Simulation summary

Task: estimate the HSE06 result for an Ag substitutional on W (5-fold site) in triclinic La2W2O9 (substituted fraction x = 1/4) (remark: doubtful: the cells may differ in a second way, such as a distortion that only some of them made, so their differences needn't come from the stated change).
Answer: average of the 5 shortest interatomic distances from the doping site 2.154 Å

Q: What does r2SCAN give for a Sb substitutional on Se (next to 4 La and 1 Se) in monoclinic lanthanum diselenide (space group C2/m, #12) (substituted fraction x = 1/16) (remark: doubtful: the cells may differ in a second way, such as a distortion that only some of them made, so their differences needn't come from the stated change)?
A: The average of the 5 shortest interatomic distances from the doping site is 3.110 Å.